{"compound": "clean C54-TiSi2(001)", "system": "surface Ti atom (bonded to 8 Si, and to O of the adsorbate; 0.1 Å above the adsorbate-free surface's top heavy atom) beside intact adsorbed O2, θ = 0.64 nm⁻²", "method": "r2SCAN+rVV10", "remark": "the thin slab distorts; the surface is metastable, as it has a lower form; at best metastable, as a reacted form is lower", "shortest bond length Ti-Si [Å]": 2.62, "longest bond length Ti-Si [Å]": 2.95, "bond length Ti-O (to the adsorbate) [Å]": 1.89}